We ran HSE06 on the neutral Au self-interstitial in monoclinic CaPd4Au8 (C2/m) (26-atom supercell, referenced to the pure elements) (remark: doubtful: it includes the strain energy of another functional's geometry) and found that its formation enthalpy is 1.53 eV.
We ran r2SCAN on the neutral H vacancy in rhombohedral CsRbHCl (R3m) (28-atom supercell, referenced to the pure elements) and found that its formation enthalpy is 0.87 eV.
When rhombohedral LiReO3 (R3c) is calculated with r²SCAN+rVV10, the D(E) averaged from about 0.2 eV below to about 0.2 eV above E_F is 0.459 states/eV per atom.
We ran HSE06 on a P-on-Se substitution (site 2 of 5) in monoclinic Cd7ZnSe5Te3 (Pm) (substituted fraction x = 1/10) and found that its computed electronic gap between occupied and empty levels is 0.000 eV.
We ran PBEsol on the (10-10) rhombohedral MgHfAs2 surface (R-3m) (film 4.4 angstroms in thickness) and found that its work function is 4.54 eV.
We ran HSE06 on IrRhPt4Al8 (P2/m) and found that its average volume per atom is 15.0 Å³ per atom.
We ran GAM on a (010)-oriented slab of Ba4Ag2N (about 12 Å thick, orientation given in the ordered crystal's axes, with strontium in place of the outermost barium) and found that its computed band gap is 0.00 eV.
We ran HSE06 on an Y-on-Ru substitution (site 1 of 2) in 9R-BaRuO3 (substituted fraction x = 1/6) and found that its D(E) averaged from about 0.4 eV below to about 0.4 eV above E_F is 0.333 states/eV per atom.
When Sc4PS4 (I4/m) is calculated with LDA (remark: doubtful: it includes the strain energy of another functional's geometry), the ΔH_f is -2.01 eV atom⁻¹.
When a (100) film of RuRh3 (about 8 Å thick) is calculated with v2-sregTM, the work function is 5.18 eV.
When the neutral Yb vacancy in C15b-type YbCu4In (24 atoms per supercell) is calculated with r2SCAN (remark: doubtful: the average over energy may be far from the value at the Fermi level itself, and can even change the other way), the D(E) averaged from about 0.4 eV below to about 0.4 eV above E_F is 1.509 states/eV per atom.
We ran BEEF-vdW on the (010) surface of CdZnS2 (Cm) (9.8 Å film) and found that its computed direct band gap is 1.945 eV.
When the (001) orthorhombic Au6CuAl2 surface (Fmmm) (film 18.6 angstroms in thickness) is calculated with r²SCAN+SOC, the computed band gap is 0.00 eV.
When the (010) arsenopyrite-type FeAsSe surface (film 5.8 angstroms in thickness) is calculated with HSE06 (remark: doubtful: it includes the strain energy of another functional's geometry), the surface energy per unit area is 1.11 J m-2.
We ran HSE06 on the (111) cubic Cu3Sn surface (Pm-3m) (film 8.8 angstroms in thickness) and found that its computed band gap is 0.00 eV. In the lab, bulk Cu3Sn (phase not stated) shows a band gap of 0 eV (a metal, no gap).
When tetragonal HfZr2Cu (P4/mmm) is calculated with SG4, the D(E) averaged from about 0.4 eV below to about 0.4 eV above E_F is 0.921 states/eV per atom.